Calculated properties

According to r²SCAN, Se replacing N at the I2 fault, (0001) plane, in hexagonal InN (P63mc) (in the q = +1 charge state) (remark: not checked against measurements) has a dopant segregation energy at the site closest to the fault plane, taken from the side of the polar fault with the lower dopant energy, negative values meaning segregation is favored of -0.042 eV and a minimum segregation energy over sites near the planar fault, for the side of the polar fault on which the defect has the lower energy, negative if bound to the fault of -0.046 eV.
At the r²SCAN level, Ga-site As at the (111) ISF in cubic GaN (F-43m) (in the q = 0 charge state) (remark: not checked against measurements; a lower structure may be missing) shows a segregation energy at the site closest to the fault plane (negative = bound) of -0.130 eV, a minimum segregation energy among sites near the fault, negative if attractive of -0.156 eV and a change in fault energy per 1% of sites, estimated for a dilute random solid solution of -9.4 mJ/m².
At the r2SCAN+rVV10 on rescaled rev-vdW-DF2 geometries level, Al in place of one Rh atom 4.0 Å below the Rh(110) surface (remark: the same calculation in rev-vdW-DF2 missed its lab check on pure metals; reference state: run without spin, though it may be magnetic) shows an energy of segregation from the corresponding site 5.2 Å deep to this site (negative if favorable) of -0.05 eV.
According to RPBE on rescaled rev-vdW-DF2 geometries, substitutional Ru at a top-layer Si site of the Si-terminated IrSi(011) surface (crystal axes b, a, c in order of increasing length) (remark: the same calculation in rev-vdW-DF2 missed its lab check on pure metals; reference state: a whole plane shifted sideways, so it may depend on the slab's size) has an energy of segregation from the corresponding site 4.5 Å deep to this site (negative if favorable) of -0.27 eV.
According to HSE06 on r2SCAN geometries (VASP), Sc on In's site at the intrinsic stacking fault on (111) in InSb (F-43m) (charge 0) (remark: not checked against measurements) has a segregation energy at the site closest to the fault plane (negative = bound) of -0.062 eV.
At the RPBE on r2SCAN geometries level, Pt-site In at the (111) ISF in cubic Pt (Fm-3m) (remark: not checked against measurements) shows a segregation energy at the site closest to the fault plane (negative = bound) of -0.122 eV.
According to RPBE on rescaled r2SCAN geometries (VASP), Ru-site Be at the (111) ISF in cubic Ru (Fm-3m) (remark: not checked against measurements) has a segregation energy at the site closest to the fault plane (negative = bound) of 0.106 eV and a minimum segregation energy among sites near the fault, negative if attractive of -0.061 eV.
At the r²SCAN level, Fe_Ag at the unstable stacking fault along the 1/6[11-2] slip path on (111) in cubic Ag (Fm-3m) (remark: not checked against measurements) shows a segregation energy at the site closest to the fault plane (negative = bound) of 0.014 eV, a minimum segregation energy among sites near the fault, negative if attractive of 0.003 eV and a change in fault energy per 1% of sites, estimated for a dilute random solid solution of 0.4 mJ/m².